{"compound": "amorphous SiO2 film surface with an areal OH density of 4.1/nm²", "system": "reaction O-H* + Ru(PhEt)(Et-chd) → O-Ru(PhEt)(Et-chd·H)* (Ru(PhEt)(Et-chd) = (1-ethyl-1,4-cyclohexadiene)(ethylbenzene)ruthenium) at a full inhibitor layer of bis(dimethylamino)dimethylsilane (bound by SiMe2(NMe2)2 + H* → SiC4H12N* + C2H7N; 2.1 per nm²), 1.45 nm² slab cell, gas phase at 10 Pa", "method": "transition-state theory on optB88-vdW//r²SCAN+rVV10", "remark": "not checked against measurements; a structure isn't fully relaxed; from a constrained structure, not a true saddle; includes a rearrangement of the surface; one patch of a glass that a learned potential made; the final products' energy is unknown; the slab has a lower form; with estimated vibrations", "common logarithm of the net per-site reaction rate in s⁻¹ at 150 °C, competition from other reactions ignored": -37.4, "common logarithm of the net per-site reaction rate in s⁻¹ at 250 °C, competition from other reactions ignored": -30.7, "common logarithm of the net per-site reaction rate in s⁻¹ at 350 °C, competition from other reactions ignored": -26.1}